First-principles data

- vacancy of Pt beside an adatom of H in free-standing monolayer 1T-PtSe2: DFT-HSE06 (remark: depends on the cell's size; an unsure charge correction; such values missed their lab check) transition level above valence band (+2/+1) -0.42 eV, transition level below conduction band (+2/+1) 2.40 eV, transition level relative to the vacuum level (+2/+1) -6.56 eV
- Ni_Mo with adjacent adsorbed H in monolayer 2H-MoS$_2$ without substrate: dielectric-dependent range-separated hybrid r2SCAN (remark: such values missed their lab check) transition level above valence band (+1/0) 0.87 eV, transition level below conduction band (+1/0) 1.88 eV, transition level relative to the vacuum level (+1/0) -5.79 eV, transition level above valence band (0/-1) 1.74 eV, transition level below conduction band (0/-1) 1.02 eV, transition level relative to the vacuum level (0/-1) -4.92 eV
- InAl$_3$P$_4$ (P$\bar{4}$3m, #215), Ru$_{\mathrm{Al}}$, atomically ordered alloy: DFT-HSE06 (remark: less sure for a partly filled d or f shell; the host's gap may be too narrow) transition level above valence band (+1/0) 0.92 eV, transition level below conduction band (+1/0) 1.48 eV, transition level above valence band (0/-1) 1.71 eV, transition level below conduction band (0/-1) 0.70 eV
- chromium interstitial in hydrogenated silicon nitride glass (SiN:H), 20 at.% hydrogen, averaged over cells with only the lowest-energy site of each counted: DFT-r2SCAN (remark: not checked against measurements; the glass is a bond-switching model; the guest binds to a flaw of the glass in some cells) transition level above valence band (+2/+1) 1.47 eV, transition level above valence band (+1/0) 1.51 eV
- Re on Mo's site beside O on Te's site in free-standing monolayer 2H-MoTe2: r2SCAN+rVV10 with spin–orbit coupling (remark: such values missed their lab check) transition level above valence band (+1/0) 0.39 eV, transition level below conduction band (+1/0) 0.65 eV, transition level relative to the vacuum level (+1/0) -4.56 eV, transition level above valence band (0/-1) 1.14 eV, transition level below conduction band (0/-1) -0.10 eV, transition level relative to the vacuum level (0/-1) -3.80 eV
- Ni atom dissolved interstitially in amorphous In$_2$O$_3$, averaged over cells with only the lowest-energy site of each counted: HSE06 on r2SCAN geometries (remark: not checked against measurements; a learned potential made the glass; charge or spin leaves the guest in some cells; an electronic state is unsure; this method may prefer other sites; a charge between them is left out, as it didn't stay on the guest; inside a band) transition level above valence band (+2/-1) 2.32 eV
- Al4Sb3As (P-43m), Pb on Al's site, an ordered alloy: DD-RSH-CAM (remark: spin-orbit coupling matters here, and is left out; this method missed its lab check) transition level above valence band (+1/0) 1.06 eV, transition level below conduction band (+1/0) 0.41 eV, transition level above valence band (0/-1) 1.34 eV, transition level below conduction band (0/-1) 0.13 eV
- ZrSiO4 (I41/amd), Bi on Si's site: DFT-HSE06 (remark: spin-orbit coupling matters here, and is left out; the host's gap may be too narrow; this method missed its lab check) transition level above valence band (+1/0) 2.60 eV, transition level below conduction band (+1/0) 3.86 eV, transition level above valence band (0/-1) 2.87 eV, transition level below conduction band (0/-1) 3.58 eV
- ZnTe, Sn$_{\mathrm{Zn}}$, most stable geometry for each charge state: DFT-r2SCAN (remark: not checked against measurements) transition level above valence band (+1/0) 0.79 eV, pressure coefficient of the transition level's height above the valence band (+1/0) 16 meV/GPa, pressure coefficient of the transition level's depth below the conduction band (+1/0) 85 meV/GPa
- wurtzite CdS, Bi$_{\mathrm{S}}$: r2SCAN+rVV10 with HSE06 band edges (remark: spin-orbit coupling matters here, and is left out; an unsure finite-size correction; this method missed its lab check) transition level above valence band (+3/+1) 0.51 eV, transition level below conduction band (+3/+1) 1.72 eV
- β-Si3N4 (P63/m), Ge on Si's site next to P on Si's site, net spin 0 μB at charge -1 and 1 μB at charge -2, in a metastable form at charge -2: HISS (remark: it has rearranged away from the named sites; one charge is never the lowest (negative U); this method missed its lab check) transition level above valence band (-1/-2) 6.16 eV, transition level below conduction band (-1/-2) 0.47 eV
- 4H-SiC, v$_{\mathrm{C}}$–Si$_{\mathrm{C}}$ complex, hk configuration on C sites, total magnetic moment 0 μ_B for q = 0 and 1 μ_B for q = -1: DFT-HSE06 transition level above valence band (0/-1) 2.75 eV, transition level below conduction band (0/-1) 0.39 eV